First-principles data

Within r²SCAN, HfPdPt6 (P4/mmm) is found to have an imaginary part of the interband dielectric function at 0.5 eV of 98, an imaginary part of the interband dielectric function at 0.75 eV of 93, an imaginary part of the interband dielectric function at 1 eV of 43, an imaginary part of the interband dielectric function at 1.25 eV of 27, an imaginary part of the interband dielectric function at 1.5 eV of 23 and an imaginary part of the interband dielectric function at 2 eV of 24.

Within r²SCAN, Pd5AgSb (P4/mmm) is found to have an imaginary part of the interband dielectric function at 0.5 eV of 45, an imaginary part of the interband dielectric function at 0.75 eV of 31, an imaginary part of the interband dielectric function at 1 eV of 32, an imaginary part of the interband dielectric function at 1.25 eV of 24, an imaginary part of the interband dielectric function at 1.5 eV of 21 and an imaginary part of the interband dielectric function at 2 eV of 16.

Within r²SCAN+rVV10, ordered La3AsTe0.5S1.5 (C2/m) is found to have an imaginary part of the interband dielectric function at 0.5 eV of 43, an imaginary part of the interband dielectric function at 0.75 eV of 12, an imaginary part of the interband dielectric function at 1 eV of 4.4, an imaginary part of the interband dielectric function at 1.25 eV of 2.3, an imaginary part of the interband dielectric function at 1.5 eV of 1.5 and an imaginary part of the interband dielectric function at 2 eV of 1.5.

Zr2Cu (I4/mmm) was studied in r²SCAN, where its imaginary part of the interband dielectric function at 3 eV equals 12 and its imaginary part of the interband dielectric function at 5 eV equals 10.

Sc2IrZn (Fm-3m) was studied in r²SCAN, where its imaginary part of the interband dielectric function at 0.5 eV equals 43, its imaginary part of the interband dielectric function at 0.75 eV equals 43, its imaginary part of the interband dielectric function at 1 eV equals 27, its imaginary part of the interband dielectric function at 1.25 eV equals 18, its imaginary part of the interband dielectric function at 1.5 eV equals 12 and its imaginary part of the interband dielectric function at 2 eV equals 8.4.

Within r²SCAN, ScCo2Ga (P4/mmm) is found to have an imaginary part of the interband dielectric function at 3 eV of 16 and an imaginary part of the interband dielectric function at 5 eV of 9.8.

Eu4AsSe3 (I4/mmm) was studied in r²SCAN+rVV10, where its imaginary part of the interband dielectric function at 0.5 eV equals 4.9, its imaginary part of the interband dielectric function at 0.75 eV equals 2.5, its imaginary part of the interband dielectric function at 1 eV equals 2.4, its imaginary part of the interband dielectric function at 1.25 eV equals 3.1, its imaginary part of the interband dielectric function at 1.5 eV equals 4.1 and its imaginary part of the interband dielectric function at 2 eV equals 2.8.

Within r²SCAN, La2Pd3ZnSi4 (P-4m2) is found to have an imaginary part of the interband dielectric function at 3 eV of 11 and an imaginary part of the interband dielectric function at 5 eV of 7.3.

Within r²SCAN, Mg3Pd2CuIn3 (P-62m) is found to have an imaginary part of the interband dielectric function at 0.5 eV of 99, an imaginary part of the interband dielectric function at 0.75 eV of 62, an imaginary part of the interband dielectric function at 1 eV of 48, an imaginary part of the interband dielectric function at 1.25 eV of 37, an imaginary part of the interband dielectric function at 1.5 eV of 23 and an imaginary part of the interband dielectric function at 2 eV of 11.

Ni2PdB (Cmcm) was studied in r²SCAN, where its imaginary part of the interband dielectric function at 3 eV equals 9.8 and its imaginary part of the interband dielectric function at 5 eV equals 6.5.

Within r²SCAN, Y5Ru2Bi (I4/mcm) is found to have an imaginary part of the interband dielectric function at 3 eV of 14 and an imaginary part of the interband dielectric function at 5 eV of 7.3.

LaCr2P2 (I4/mmm) was studied in r²SCAN, where its imaginary part of the interband dielectric function at 0.5 eV equals 22, its imaginary part of the interband dielectric function at 0.75 eV equals 21, its imaginary part of the interband dielectric function at 1 eV equals 22, its imaginary part of the interband dielectric function at 1.25 eV equals 17, its imaginary part of the interband dielectric function at 1.5 eV equals 16 and its imaginary part of the interband dielectric function at 2 eV equals 17.

Within r²SCAN, Sr3Pd4Ge2 (C2/m) is found to have an imaginary part of the interband dielectric function at 3 eV of 7.5 and an imaginary part of the interband dielectric function at 5 eV of 4.8.

Within r²SCAN, Rh2CuBi (Fm-3m) is found to have an imaginary part of the interband dielectric function at 0.5 eV of 20, an imaginary part of the interband dielectric function at 0.75 eV of 30, an imaginary part of the interband dielectric function at 1 eV of 29, an imaginary part of the interband dielectric function at 1.25 eV of 29, an imaginary part of the interband dielectric function at 1.5 eV of 25 and an imaginary part of the interband dielectric function at 2 eV of 14.

ZrTi2Ru (Immm) was studied in r²SCAN, where its imaginary part of the interband dielectric function at 3 eV equals 17 and its imaginary part of the interband dielectric function at 5 eV equals 11.

Within r²SCAN, VCr (Pm-3m) is found to have an imaginary part of the interband dielectric function at 3 eV of 36 and an imaginary part of the interband dielectric function at 5 eV of 8.4.

Within r²SCAN, oP10-CrB4 is found to have an imaginary part of the interband dielectric function at 3 eV of 22 and an imaginary part of the interband dielectric function at 5 eV of 13.

La2NiRh3Sb4 (P-4m2) was studied in r²SCAN, where its imaginary part of the interband dielectric function at 3 eV equals 9.8 and its imaginary part of the interband dielectric function at 5 eV equals 8.0.

V3Ir4Al8 (Pm-3m) was studied in r²SCAN, where its imaginary part of the interband dielectric function at 3 eV equals 9.4 and its imaginary part of the interband dielectric function at 5 eV equals 7.8.

Within r²SCAN, BaCu2Ga3 (P6/mmm) is found to have an imaginary part of the interband dielectric function at 0.5 eV of 22, an imaginary part of the interband dielectric function at 0.75 eV of 22, an imaginary part of the interband dielectric function at 1 eV of 39, an imaginary part of the interband dielectric function at 1.25 eV of 47, an imaginary part of the interband dielectric function at 1.5 eV of 31 and an imaginary part of the interband dielectric function at 2 eV of 18.

Within r²SCAN, SrPd2Au10 (Fmmm) is found to have an imaginary part of the interband dielectric function at 3 eV of 10 and an imaginary part of the interband dielectric function at 5 eV of 5.2.

CaMg4Rh2 (P42/mnm) was studied in r²SCAN, where its imaginary part of the interband dielectric function at 0.5 eV equals 41, its imaginary part of the interband dielectric function at 0.75 eV equals 36, its imaginary part of the interband dielectric function at 1 eV equals 41, its imaginary part of the interband dielectric function at 1.25 eV equals 28, its imaginary part of the interband dielectric function at 1.5 eV equals 22 and its imaginary part of the interband dielectric function at 2 eV equals 16.

Within r²SCAN+rVV10, BaCaNi (P21/m) is found to have an imaginary part of the interband dielectric function at 0.5 eV of 51, an imaginary part of the interband dielectric function at 0.75 eV of 32, an imaginary part of the interband dielectric function at 1 eV of 24, an imaginary part of the interband dielectric function at 1.25 eV of 17, an imaginary part of the interband dielectric function at 1.5 eV of 18 and an imaginary part of the interband dielectric function at 2 eV of 11.

Within r²SCAN+rVV10, La6IrP2Se3 (C2/m) is found to have an imaginary part of the interband dielectric function at 3 eV of 9.7 and an imaginary part of the interband dielectric function at 5 eV of 8.7.